## interstitial O at a Σ17 61.9° (1 -5 5)/(-7 -1 1) asymmetric GB in bcc Mo, MLFF-screened site, rank 1 out of 60 counting from the most stable, areal solute concentration 0.71 atoms/nm²
PBEsol results
remark: not checked against measurements; the solute changed the boundary's structure
segregation energy vs. lowest-energy bulk site in Mo (E_seg < 0: bound): -2.41 eV

## gas-phase dissociative electron attachment e⁻ + AlH2(iPr) → AlH(iPr)⁻ + H
r2SCAN-D4//ωB97X-D3(BJ) results
remark: not checked against measurements
thermochemical threshold at 0 K: 2.49 eV

## gaseous WCl5(NHMe)⁺, doublet, cation of: pentachloro(methylamido)tungsten
ωB97X-D3(BJ) results
remark: the ion is at best metastable
E_ZPE: 1.655 eV

## NH3 adsorbed on the (110) facet of tetragonal-phase MoSi2 terminated by molybdenum and silicon
rev-vdW-DF2 results
remark: this method missed its lab check
adsorption energy E_ads (negative = bound): -1.20 eV

## anatase polymorph of TiO2 with 1 Ba and 2 Ta incorporated substitutionally at Ti sites for every 8 formula units, relaxed to zero stress, lowest-energy configuration sampled, SG P2, axes as in ideal anatase, a ≤ b
r2SCAN+rVV10 results
remark: not checked against measurements; includes local shifts around the defects
average polar displacement of Ti along a: 0.015 Å
average polar displacement of Ti along b: 0.015 Å
avg. Ti polar shift ∥ c: 0.000 Å
P_ion (formal charges): 5.8 μC cm⁻²

## amorphous In-Ga-Zn oxide (In:Ga:Zn = 2:2:1), O atom (bonded to 1 In and 2 Ga at 1.84 to 2.19 Å), defect-free, quenched sample 5
HSE06 on r2SCAN geometries results
remark: such values missed their lab check; a learned potential made the glass
¹⁷O quadrupolar coupling constant C_Q: 5.65 MHz

## non-crystalline In–Ga–Zn oxide with [In]:[Ga]:[Zn] = 1:1:4, O atom (bonded to 2 In and 2 Zn; 3.69 Å from the defect) at interstitial H (charge -1; as a hydroxyl; nearest metals Zn at 2.2 Å, Zn at 2.3 Å, In at 2.5 Å, Zn at 2.7 Å and Zn at 2.9 Å)
LAK on r2SCAN geometries results
remark: such values missed their lab check; a learned potential made the glass; metals trap two of the electrons, and in HSE06 such forms are almost never as stable as charge +1; includes a lasting rearrangement of the glass
¹⁷O quadrupolar coupling constant C_Q: 2.96 MHz

## gaseous MoCp2H⁺, triplet, cation of: bis(cyclopentadienyl)hydridomolybdenum
r2SCAN-D4//ωB97X-D3(BJ) results
remark: the singlet is spin-contaminated, so the true gap is probably about twice this
triplet-to-singlet electronic energy change: 0.27 eV

## the gas-phase reaction SbH2(tBu) → SbH2 + tBu
a collision-limit estimate on r2SCAN-D4//PBE0-D3(BJ) results
remark: not checked against measurements
upper-limit estimate of log10(k∞ / s⁻¹) at T = 200 °C: -0.3
upper-limit estimate of log10(k∞ / s⁻¹) at T = 300 °C: 3.0
upper-limit estimate of log10(k∞ / s⁻¹) at T = 400 °C: 5.3

## methylated amorphous SiO2 (a model of SiOCH), with 2.8 Si-CH3 and 1.4 OH per nm², 1,2,4-triazole adsorbed, 1.45 nm² cell, gas at 10 Pa
transition-state theory on r2SCAN+rVV10 results
remark: not checked against measurements; one patch of a glass that a learned potential made; the slab may have a lower form
log10 of the fractional coverage of physisorbed or chemisorbed intact molecules in equilibrium with the gas at 250 °C, not counting reactions: -4.2

## beta-Si3N4 [P63/m], interstitial Au, net spin 1 μB at charge 0 and 0 μB at charge -1
HISS results
remark: such values missed their lab check
lattice relaxation energy in charge state 0, starting from the relaxed structure of charge state -1: 0.89 eV
HR factor, q = 0, starting at the q = -1 geometry: 13
ħΩ (charge 0, 0/-1 configuration coordinate): 62 meV
lattice relaxation energy in charge state -1, starting from the relaxed structure of charge state 0: 0.90 eV
HR factor, q = -1, starting at the q = 0 geometry: 13
ħΩ (charge -1, 0/-1 configuration coordinate): 62 meV

## the gas-phase ion-pair formation e⁻ + Ti(O)H2 → Ti(O)H⁺ + H⁻ + e⁻
B2GP-PLYP-D3(BJ)//ωB97X-D3(BJ) results
remark: not checked against measurements
thermochemical threshold at 0 K: 9.64 eV

## non-crystalline In–Ga–Zn oxide with [In]:[Ga]:[Zn] = 1:1:2, Ga atom (bonded to 5 O at 1.89 to 2.08 Å), defect-free, melt-quenched sample 2
r2SCAN with semicore states results
remark: such values missed their lab check; a learned potential made the glass
quadrupole interaction constant C_Q of the ⁷¹Ga nucleus: -12.3 MHz

## aqueous cleavage of the B-O bond of B(OH)2-OPO(OH)2 (a cluster model of borophosphosilicate glass) by HF with H3O⁺, explicit solvation by 3 extra waters, 1 molar etchant in preassociated form, associative channel, distinct from the lowest channel identified
LC-ωPBE-D3(BJ)/SMD//B3LYP-D4 results
remark: this method missed its lab check
ΔG‡ at 25 °C (maximum rise in G from the reactants or any prior minimum): 36.6 kJ/mol

## non-crystalline In–Ga–Zn oxide with [In]:[Ga]:[Zn] = 2:1:1, O atom (of a hydroxyl; neighbours Ga at 1.89 Å (which has 4 O), Zn at 2.04 Å (5 O); H at 1.005 Å; 1.0 Å from the defect) at interstitial H (charge +1; as a hydroxyl; nearest metals Zn at 2.3 Å, Ga at 2.4 Å, Zn at 2.9 Å, Zn at 3.0 Å and In at 3.0 Å)
r2SCAN with half a core hole results
remark: such values missed their lab check; a learned potential made the glass; the structure isn't a minimum in HSE06
O K-edge XAS onset shift vs. the same atom in the defect-free structure: 1.53 eV
centre-of-gravity shift of the O K-edge absorption spectrum with respect to the same atom in the defect-free cell: 1.58 eV

## bare Cu(111), ordered monolayer of the amine C4H11N (R-NH2 → RNH2*, R = butyl)
BEEF-vdW on rev-vdW-DF2 geometries results
remark: this kind of calculation missed its lab check; at one density or more, not every molecule is bonded to the surface
coverage Γ of lowest E per molecule (tested at 3.64, 4.55 and 5.21): 5.21 molecules/nm²